* rhombohedral Sb2Te3 in R-3m, interstitial W: DD-RSH-CAM (remark: this charge state isn't settled) d_NN(W–Sb) at q = +2 2.75 Å